Simulation summary

r2SCAN+rVV10 gives the etch step (*O)SiF3 + HF(g) + H2O(g) → *OH + H2O(g) + SiF4(g) (HF breaking the last Si-O back bond, with H2O as the proton's relay; once the site has reacted with 2 HF) on amorphous SiO2 with 4.1 OH per nm² (at a site where one Si atom starts bonded to F at 1.56, F at 1.57, F at 1.57, O at 1.60 Å, 1.45 nm² cell) (remark: not checked against measurements; one patch of a glass that a learned potential made; one site of one small amorphous model; the surface is metastable, as it has a lower form) a total binding energy of the two co-adsorbed molecules before reaction (negative if bound) of -1.24 eV, a ΔE_rxn (separated reactants → separated products) of -0.21 eV, a reaction energy before product desorption, relative to the separated reactants of -0.93 eV and a combined desorption energy of the two gas-phase products of 0.71 eV.